SiC [P63mc], B on C's site at the Si core of the Frank partial of vacancy type, 4H polytype, Burgers vector 1/4[0001], line along ⟨11-20⟩, fault plane (0001), lowest core structure found, one defect per 12.3 Å of line by HSE06 on r2SCAN geometries (remark: the same calculation in r2SCAN missed its lab check in Si) => defect–dislocation interaction energy, attraction counted as positive, Fermi energy 0.59 eV above the valence band edge 1.79 eV, defect–dislocation interaction energy, attraction counted as positive, Fermi energy 2.27 eV above the valence band edge 1.18 eV
cubic Rh [Fm-3m], chromium replacing rhodium at the pure edge (1/2)⟨110⟩ dislocation, Burgers vector b = 1/2⟨110⟩, ξ = ⟨112⟩, glide on (111), linear defect density of 1 per 9.3 Å by RPBE on PBEsol geometries (remark: the same calculation in r2SCAN missed its lab check in other metals) => binding energy to the dislocation (positive = attractive) 0.12 eV
hexagonal GaN [P63mc], interstitial Mg at the threading screw (c-type) dislocation, screw dislocation, b = [0001], line parallel to b, lowest-energy core configuration found, 1 defect per 10.4 Å of dislocation length by HSE06 on r2SCAN geometries (remark: the same calculation in r2SCAN missed its lab check in Si; the core shifts or is rebuilt, so it depends on the defects' spacing) => Eb to the dislocation (Eb > 0 attractive), EF at midgap, q_core = 0, q_bulk = +2 2.32 eV, defect–dislocation interaction energy at defect charge q = +2, with attraction counted as positive 2.15 eV
Ge [Fd-3m], interstitial Cu at the 90° Shockley partial, Burgers vector 1/6⟨112⟩, line along ⟨110⟩, glide plane (111), core structure: glide set, with the double-period reconstruction, one defect per 16.1 Å of line by r²SCAN (remark: this method missed its lab check in Si) => defect–dislocation interaction energy, attraction counted as positive, Fermi energy 0.02 eV above the valence band edge 0.46 eV, defect–dislocation interaction energy, attraction counted as positive, Fermi energy 0.24 eV above the valence band edge 0.63 eV
cubic W [Im-3m], interstitial sulfur atom at the 1/2⟨111⟩ screw dislocation, b = 1/2⟨111⟩, ξ ∥ ⟨111⟩, defect repeated periodically every 8.2 Å along the line by r2SCAN on PBEsol geometries (remark: this method missed its lab check) => binding energy to the dislocation (positive = attractive) 4.56 eV
cubic Mo [Im-3m], Mo-site Zn impurity at the mixed dislocation (b = 1/2⟨111⟩, character angle 71°), Burgers vector b = 1/2⟨111⟩, ξ = ⟨111⟩, glide on (110), linear defect density of 1 per 8.1 Å by PBEsol (remark: the same calculation in r2SCAN missed its lab check in other metals) => binding energy to the dislocation (positive = attractive) 0.68 eV
Si [Fd-3m], Fe on Si's site at the Lomer edge dislocation, Burgers vector 1/2⟨110⟩, line along ⟨110⟩, glide plane (001), core structure: 5/7 ring, one defect per 15.4 Å of line by r²SCAN (remark: this method missed its lab check; the crystal between the cell's cores is strongly sheared) => defect–dislocation interaction energy, attraction counted as positive, Fermi energy 0.21 eV above the valence band edge 0.92 eV, defect–dislocation interaction energy, attraction counted as positive, Fermi energy 0.54 eV above the valence band edge 0.86 eV
Ir [Fm-3m], Ir vacancy at the 1/2⟨110⟩ 60° dislocation, Burgers vector 1/2⟨110⟩, line along ⟨110⟩, glide plane (111), one defect per 8.1 Å of line by RPBE on PBEsol geometries (remark: the same calculation in r2SCAN missed its lab check in other metals) => binding energy to the dislocation (positive = attractive) 0.89 eV
cubic GaAs [F-43m], iron on the gallium sublattice at the As-core 90° Shockley partial dislocation, Burgers vector 1/6⟨112⟩, line along ⟨110⟩, glide plane (111), core structure: glide set, with the double-period reconstruction, one defect per 16.0 Å of line by dielectric-dependent r2SCAN hybrid on r2SCAN geometries (remark: the same calculation in r2SCAN missed its lab check in Si; includes the potential of a charged line, which depends on the cell) => defect–dislocation interaction energy at defect charge q = -1, with attraction counted as positive 0.77 eV
cubic Cu [Fm-3m], zirconium replacing copper at the pure edge (1/2)⟨110⟩ dislocation, Burgers vector b = 1/2⟨110⟩, ξ = ⟨112⟩, glide on (111), linear defect density of 1 per 8.7 Å by r2SCAN on PBEsol geometries (remark: this method missed its lab check) => binding energy to the dislocation (positive = attractive) 0.60 eV
cubic Fe [Im-3m], manganese replacing iron at the pure edge (1/2)⟨111⟩ dislocation, Burgers vector b = 1/2⟨111⟩, ξ = ⟨112⟩, glide on (110), linear defect density of 1 per 7.0 Å by RPBE (remark: the same calculation in r2SCAN missed its lab check; functionals differ widely in iron) => binding energy to the dislocation (positive = attractive) 0.18 eV
hexagonal Co [P63/mmc], substitutional Cu solute on the Co site at the core of a basal-slip ⟨a⟩ edge dislocation, slip vector 1/3⟨11-20⟩, slip plane (0001), line sense along ⟨1-100⟩, linear defect density 1 per 8.7 Å by RPBE (remark: the same calculation in r2SCAN missed its lab check in other metals) => binding energy to the dislocation (positive = attractive) 0.12 eV